Formula; Case; Method; Remark; Result
clean RuAl(110) slab; "surface Ru atom (bonded to 6 Al and 4 Ru, and to O and C of the adsorbate; 0.1 Å above the adsorbate-free surface's top heavy atom; one of 3 alike) beside intact adsorbed tricarbonyl(1,3-cyclohexadiene)ruthenium, areal coverage of 1.00 per square nanometer"; RPBE ΔSCF on r2SCAN+rVV10 geometries; "its lab check passed, but had no case like this; its calibration, in a metal, may not carry over"; binding energy of the Ru 3d5/2 photoemission line (zero at the Fermi level, calibrated using one measured line) 278.97 eV
O(2×2)/Ru(0001) surface with hcp-site O at 1/4 ML coverage; "surface Ru atom (bonded to 9 Ru, and to Si of the adsorbate; 1.2 Å below the adsorbate-free surface's top heavy atom) beside reacted SiBr4 (split into Br2Si (on O and Ru) and 2 × Br (on Ru)), areal coverage of 0.99 per square nanometer"; RPBE ΔSCF on r2SCAN+rVV10 geometries; "its lab check passed, but had no case like this; other products may be lower"; "binding energy of the Ru 3d5/2 photoemission line (zero at the Fermi level, calibrated using one measured line) 279.71 eV; EB(Ru 3d5/2) − EB(substrate Ru 3d5/2) -0.28 eV"